At the r2SCAN level, Be2Sn3Se3S3Br4 [P2/m] shows a net magnetic moment of 0.0 μB/atom.
According to r2SCAN+rVV10, Bi$_{2}$MgO$_{4}$ [R$\bar{3}$m] has a net magnetic moment of 0.0 μB/atom.
According to r2SCAN, Ti$_{2}$MoSi [F$\bar{4}$3m] has a bulk modulus of 158 GPa.
At the r2SCAN, against HSE06's band edges level, a V$_\text{O}$ center in Mg$_{3}$ZnO$_{4}$ [Cm] shows a defect's donor level, below the conduction-band bottom of 2.18 eV and a defect's deepest level, from the nearer band edge of 2.18 eV.
At the r2SCAN+rVV10 level, CuGe$_{2}$BP$_{4}$ [I$\bar{4}$] shows a density of 4.24 g/cm³, an energy above competing phases of 76 meV/atom and a cohesive energy of 4.24 eV/atom.
According to HSE06, Rb$_{5}$CuSb$_{2}$ [R$\bar{3}$m] has a calculated band gap of 1.4 eV.
At the r2SCAN+rVV10 level, TiSn2 [Fddd] shows a formation energy of -0.2 eV/atom.
According to r2SCAN, Ti5O4 [I4/m] has a volume of 10 Å³/atom.
At the r2SCAN level, Pb2BiIr3O11 [Pn-3] shows a largest atomic moment of 0.37 μB, a magnetisation of 0.00 T, a size of the spin polarisation at Fermi level of 0.00 % and a lead of parallel spins over the best other order of -13 meV per magnetic atom.
According to r2SCAN+U, a neutral V$_\text{O}$ center in FeAl(AsO$_{4}$)$_{2}$ [C2] (O-rich) has a formation energy of 2.9 eV.
According to r2SCAN, the (011) facet of GdGa$_{18}$B$_{5}$N$_{24}$ [P1] has a surface energy of 1.6 J/m2.
At the r2SCAN level, Co$_{5}$Ga$_{3}$ [Cmmm] shows a largest atomic moment of 2.21 μB, a magnetisation of 0.76 T, a size of the spin polarisation at Fermi level of 43 % and a lead of parallel spins over the best other order of 39 meV per magnetic atom.
At the r2SCAN level, the (11$\bar{2}$0) facet of TcBe$_{3}$ [P6$_{3}$/mmc] shows a surface energy of 2.2 J/m2.
At the r2SCAN+U level, a neutral V$_\text{O}$ center in NiTeO$_{3}$ [P6$_{3}$22] (O-rich) shows a formation energy of 3.3 eV.
According to r2SCAN, the (110) surface of BeAl2C2 [I-42d] has an ionization energy of 5.0 eV.
At the r2SCAN level, C15 TiFe$_{2}$ shows a net magnetic moment of 1.1 μB/atom.
At the r2SCAN+U+rVV10 level, CuNO$_{3}$ [R$\bar{3}$c] shows a shear modulus of 22 GPa and a Young's modulus of 60 GPa.
At the r2SCAN+D4 level, Lu$_{2}$Se$_{3}$ [R$\bar{3}$m] shows a volume of 27 Å³/atom.
According to r2SCAN, GdPaHf6O16 [P1] has a density of 9.78 g/cm³, an energy above competing phases of 50 meV/atom and a cohesive energy of 7.71 eV/atom.
According to PBEsol, Hf$_{4}$AgB$_{6}$Bi [P3m1] has a formation energy of -0.8 eV/atom.
According to LDA, W$_{2}$Pt [P4/nmm] has a net magnetic moment of 0.0 μB/atom.
According to r2SCAN, KNaPtCuSn$_{2}$ [P2$_{1}$/c] has a density of 6.73 g/cm³, a cohesive energy of 3.25 eV/atom and a states at Fermi level of 0.342 per eV per atom.
According to r2SCAN+rVV10, In$_{4}$SnBi$_{2}$Te [P$\bar{4}$2m] has a net magnetic moment of 0.0 μB/atom.
At the HSE06 level, BaVO$_{3}$Cl [Pnma] shows a calculated band gap of 3.6 eV.